MnCo4Ge6 [I-42m] was studied in GGA-PBEsol, where its isotropic aggregate VS equals 3.118 km s⁻¹ and its Debye temperature (elastic) equals 427.7 K.
Within r²SCAN, KInAs [C2/m, #12] is found to have an isotropic aggregate VS of 1.684 km s⁻¹ and a Debye temperature (elastic) of 178.2 K.